DFT results

ωB97X-D3(BJ) run on gaseous Au(CNMe), name: (methyl isocyanide)gold finished: Hirshfeld charge on Au = -0.16 e, Hirshfeld charge on the methyl isocyanide ligand = 0.16 e, integrated spin density on the Au atom (Hirshfeld partitioning) = 0.90, Hirshfeld spin population on the methyl isocyanide ligand = 0.10